Crystal	Case	Theory	Remark	Defect density required to reduce the lattice thermal conductivity by 10% at 300 K [per cm³]	Defect density required to reduce the lattice thermal conductivity by 50% at 300 K [per cm³]
β-SiC	Gd_C, +3 charge state, Gd displaced from the lattice site on relaxation, without phonon–carrier scattering	HSE06 (partly with r2SCAN force constants) + T-matrix and Boltzmann transport	the same calculation in r2SCAN missed its lab check on dopants that give free carriers; the defect's scattering is probably a little low; may not be converged in the phonon mesh; from a small supercell, whose images affect the defect strongly	7e+17	1.4e+19